gas-phase reaction Hf(OMe)3(OiPr) → HfH(OMe)3 + Me2CO | transition-state theory on CCSD(T)//PBE0-D3(BJ) (remark: not checked against measurements; the saddle lies below the separated products) | log10 of the HPL rate constant k∞ in s⁻¹ at 200 °C: -8.8 | log10 of the HPL rate constant k∞ in s⁻¹ at 300 °C: -4.9 | log10 of the HPL rate constant k∞ in s⁻¹ at 400 °C: -2.2
gas-phase reaction TeH(OtBu) → TeH(OH) + Me2C=CH2 | transition-state theory on ωB97M-V//PBE0-D3(BJ) (remark: not checked against measurements) | log10 of the HPL rate constant k∞ in s⁻¹ at 200 °C: -11.3 | log10 of the HPL rate constant k∞ in s⁻¹ at 300 °C: -6.9 | log10 of the HPL rate constant k∞ in s⁻¹ at 400 °C: -3.7